- BaVNiP2 [I-4m2], +0.8% biaxial strain in the (110) plane: mTASK net spin moment 0.24 Bohr magnetons per atom